{"formula": "amorphous HfO2 with 6.7 OH per nm²", "case": "Si3H8 adsorbed, 1.19 nm² cell, gas at 10 Pa", "xc": "transition-state theory on rev-vdW-DF2//r2SCAN+rVV10", "remark": "not checked against measurements; one patch of a glass that a learned potential made", "log10(θ) at adsorption-desorption equilibrium for the intact molecule, 250 °C, reactions ignored": -7.5}